Calculated properties

a free-standing (101) film of 8 cation layers cut from polar orthorhombic (Pca21) ZrO2, polar axis c, 1×2 cell, with 1 × (O²⁻ added on the positive face and O²⁻ taken off on the negative face) per 74 Å² cell
functional: r2SCAN+rVV10
remark: not checked against measurements
surface stress component parallel to the 5.06 Å lattice vector (positive = tensile): -1.17 N/m
τ⊥ (surface stress normal to the 5.06 Å cell edge, tension positive): 3.94 N/m
unsigned shear surface stress along the cell's 5.06 Å side: 0.60 N/m